Computed values

| formula | symmetry | case | method | remark | vertical emission energy if radiative (hole capture at charge +2) [eV] | vertical photoionization energy (hole release from charge +3) [eV] |
|---|---|---|---|---|---|---|
| beta-gallium oxide | C2/m | N incorporated on the O sublattice next to a Ga vacancy, Ga site with 4 O neighbours at a mean 1.84 Å and O site with 3 Ga neighbours at a mean 1.91 Å, magnetic moment 1 μ_B at q = +3 and 0 μ_B at q = +2, metastable configuration at q = +2 | DD-r2SCAN | one charge is never the lowest (negative U); the same atoms are lower as another defect; it has rearranged away from the named sites; the host also self-traps holes; such values missed their lab check | 0.60 | 4.73 |